Simulation summary

We ran r²SCAN-L on a (10-10)-oriented surface of BaPt2CuGa4 (space group R-3m) (4.9 Å film) (remark: doubtful: it includes the strain energy of another functional's geometry) and found that its surface energy per unit area is 0.74 J/m^2.
When the (11-20) surface of CsZnInCl6 (space group P312) (6.5 Å film) is calculated with PET-OMat-S (machine-learned potential), the surface energy per unit area is 0.02 J/m^2.
We ran r2SCAN on a (11-20)-oriented surface of K2AgCoH6 (space group P-3m1) (8.4 Å film) and found that its surface energy per unit area is 0.38 J/m^2.
When a (11-20)-oriented surface of HgSnBi2 (space group R-3m) (6.6 Å film) is calculated with optB86b-vdW (remark: doubtful: it includes the strain energy of another functional's geometry), the surface energy per unit area is 0.53 J/m^2.
When a (100)-oriented surface of HfZrTi2As2 (space group I4mm) (7.5 Å film) is calculated with PBEsol, the surface energy per unit area is 2.10 J/m^2.
When a (001)-oriented surface of Rh8Ni (space group I4/mmm) (5.6 Å film) is calculated with HISS (remark: doubtful: it includes the strain energy of another functional's geometry), the surface energy per unit area is 2.59 J/m^2.
When a (11-20)-oriented surface of V4AuAlC2 (space group P-6m2) (5.8 Å film) is calculated with PBEsol, the surface energy per unit area is 3.00 J/m^2.
When a (10-10)-oriented surface of CePtIn (space group P-62m) (6.5 Å film) is calculated with PBEsol, the surface energy per unit area is 1.47 J/m^2.
We ran PBEsol on a (100)-oriented surface of Ag2In2Sn (space group P4/mbm) (12.3 Å film) (remark: doubtful: the cells may differ in a second way, such as a distortion that only some of them made, so their differences needn't come from the stated change) and found that its surface energy per unit area is 0.56 J/m^2.
When a (100)-oriented surface of SrRu2GeAs (space group I4mm) (4.2 Å film) is calculated with MS-PBEl (remark: doubtful: it includes the strain energy of another functional's geometry), the surface energy per unit area is 1.53 J/m^2.
We ran PET-MAD-S 1.6 (machine-learned potential) on a (110)-oriented surface of NbPdZn2 (space group P4/mmm) (4.1 Å film) and found that its surface energy per unit area is 1.66 J/m^2.
We ran r2SCAN on a (100)-oriented surface of rutile chromium(IV) oxide (4.4 Å film) and found that its surface energy per unit area is 1.25 J/m^2.
We ran PBEsol on the (110) surface of CrAl (space group Imma) (11.0 Å film) (remark: doubtful) and found that its surface energy per unit area is 2.54 J/m^2.
When a (100)-oriented surface of TiAl5 (space group Cmmm) (7.9 Å film) is calculated with EAM (force field), the surface energy per unit area is 0.85 J/m^2.
When a (10-10)-oriented surface of Sc3Pd2Al3Si (space group P-62m) (6.1 Å film) is calculated with BLYP (remark: doubtful: it includes the strain energy of another functional's geometry), the surface energy per unit area is 1.08 J/m^2.
We ran MACE-MPA-0 (machine-learned potential) on the (11-20) surface of Co3NiCu3 (space group R3m) (4.9 Å film) and found that its surface energy per unit area is 2.03 J/m^2.
We ran HSE06 on the (100) surface of MoPd7 (space group I4/mmm) (7.8 Å film) (remark: doubtful: it includes the strain energy of another functional's geometry) and found that its surface energy per unit area is 1.70 J/m^2.
When a (110)-oriented surface of LiNi2Si (space group Fm-3m) (5.8 Å film) is calculated with r²SCAN+rVV10, the surface energy per unit area is 1.67 J/m^2.
We ran LDA on a (100)-oriented surface of ZrTiPd (space group P4/nmm) (7.9 Å film) (remark: doubtful: it includes the strain energy of another functional's geometry) and found that its surface energy per unit area is 2.24 J/m^2.
When a (010)-oriented surface of NaSr3Sb2H (space group Immm) (12.2 Å film) is calculated with PBEsol, the surface energy per unit area is 0.69 J/m^2.
When the (010) surface of SnGe2Te6 (space group C2/c) (12.3 Å film) is calculated with PBEsol, the surface energy per unit area is 0.29 J/m^2.
We ran r²SCAN+D4 on a (010)-oriented surface of RaMg2S3 (space group Immm) (10.4 Å film) and found that its surface energy per unit area is 0.56 J/m^2.
When a (101)-oriented surface of Ag4Cu (space group P4/mmm) (8.4 Å film) is calculated with EAM (force field), the surface energy per unit area is 1.03 J/m^2.
We ran r²SCAN+SOC on a (010)-oriented surface of Zr2Ti3N5 (space group Immm) (8.8 Å film) (remark: doubtful: it includes the strain energy of another functional's geometry) and found that its surface energy per unit area is 1.50 J/m^2.